Calculations on interstitial H near the interface of SiO2 on the polar faces of Al0.25Ga0.75N (0.0 Å into the amorphous SiO2 from interface 2, the N face, (000-1), of Al0.25Ga0.75N against SiO2, bonded to 1 O at charge +1, bonded to 1 N at charge -1) with HSE06 (remark: one site in one model; a metastable level; the H stays a proton, with its electrons on the stack's own atoms; its depth differs with its charge; this method missed its lab check; includes rebonding) yield a defect transition level above the valence band of Al0.25Ga0.75N for charge 0 → +1, without lattice relaxation after the transition of 1.50 eV, a reorganization energy in the final charge state, q = 0 → +1 of 1.70 eV and a mass-weighted displacement ΔQ between charge states +1 and 0 of 11.9 amu^½ Å.